According to DFT-r2SCAN, B8O (C2/m) has a d$_{NN}$(B–O) of 1.47 Å and a first-neighbor distance r(B–B) of 1.69 Å.

According to r2SCAN+rVV10, C22H24N2O18 (P-1) has an electron effective mass at 3° from the b axis of 1.6 m_0 and an effective electron mass at 12° to the a* axis of 23 m_0.